Computed values

At the r2SCAN level, BaPt₂Al (R3̄m) shows a mean Bader charge (Ba) of 1.30 e, a mean Bader charge (Pt) of -1.60 e and a mean Bader charge (Al) of 1.90 e. At the r²SCAN+U level, Ca₂YWO₆ (C2/m) shows a mean Bader charge (Ca) of 1.60 e, a mean Bader charge (Y) of 2.21 e, a mean Bader charge (W) of 2.88 e and a mean Bader charge (O) of -1.38 e. According to r2SCAN, Ca4AuInPb2 (R-3m) has a mean Bader charge (Ca) of 1.35 e, a mean Bader charge (Au) of -1.49 e, a mean Bader charge (In) of -0.77 e and a mean Bader charge (Pb) of -1.56 e. At the r2SCAN level, Sr₂Pd₁₅Au₂ (R3̄m) shows a mean Bader charge (Sr) of 1.45 e, a mean Bader charge (Pd) of -0.17 e and a mean Bader charge (Au) of -0.17 e. According to r2SCAN, orthorhombic RuB₂ has a mean Bader charge (Ru) of 0.17 e and a mean Bader charge (B) of -0.08 e. At the r2SCAN level, Ba2Ga2SiO7 (P21) shows a mean Bader charge (Ba) of 1.63 e, a mean Bader charge (Ga) of 1.92 e, a mean Bader charge (Si) of 3.30 e and a mean Bader charge (O) of -1.49 e. At the r2SCAN level, Rb₃DyHo₂O₆ (C2/m) shows a mean Bader charge (Rb) of 0.81 e, a mean Bader charge (Dy) of 2.12 e, a mean Bader charge (Ho) of 2.12 e and a mean Bader charge (O) of -1.46 e. According to r²SCAN+U, Sr₂Cr₂F₁₀·H₂O (Cmce) has a mean Bader charge (Sr) of 1.75 e, a mean Bader charge (Cr) of 2.06 e, a mean Bader charge (O) of -1.24 e, a mean Bader charge (H) of 0.66 e and a mean Bader charge (F) of -0.77 e. At the r2SCAN level, CaIrGa₅ (P4/mmm) shows a mean Bader charge (Ca) of 1.26 e, a mean Bader charge (Ir) of -1.45 e and a mean Bader charge (Ga) of 0.04 e. At the r2SCAN level, La₈CoNiRh₂ (Cmmm) shows a mean Bader charge (La) of 0.95 e, a mean Bader charge (Co) of -1.82 e, a mean Bader charge (Ni) of -1.77 e and a mean Bader charge (Rh) of -2.02 e. At the r2SCAN level, BaSrBiInO₆ (F4̄3m) shows a mean Bader charge (Ba) of 1.59 e, a mean Bader charge (Sr) of 1.66 e, a mean Bader charge (Bi) of 2.65 e, a mean Bader charge (In) of 2.03 e and a mean Bader charge (O) of -1.32 e. According to r2SCAN, RhPtAgIn (F4̄3m) has a mean Bader charge (Rh) of -0.29 e, a mean Bader charge (Pt) of -0.67 e, a mean Bader charge (Ag) of 0.11 e and a mean Bader charge (In) of 0.86 e.